First-principles data

formula  space group  method  remark  net moment [μB per atom]
intermetallic TmCu2In  Fm-3m  r²SCAN  4f moments left out  0.00
YIr2B2 (yttrium iridium boride)  Fddd  r²SCAN  -  0.00
intermetallic CaLa2Pt2  Pmmn  r2SCAN+rVV10  -  0.00
LaB4 (lanthanum boride)  P4/mbm  r²SCAN  -  0.00
intermetallic BaPt5  P6/mmm  r²SCAN  -  0.00
MoCrAl2B2 (molybdenum chromium aluminum boride)  Amm2  r²SCAN  -  0.00
Ra2YTaO6 (radium yttrium tantalum oxide)  Fm-3m  r²SCAN  -  0.00
ErPt  Pnma  r²SCAN  4f moments left out  0.00
φ-AgIn2  I4/mcm  GGA-PBE  -  0.00
CsAlTiO4 (cesium aluminum titanium oxide)  F-43m  r²SCAN  -  0.00
La3Cr2N6  C2/m  r²SCAN  -  0.11
intermetallic DyScGa6  Fm-3m  BEEF-vdW  4f moments left out  0.00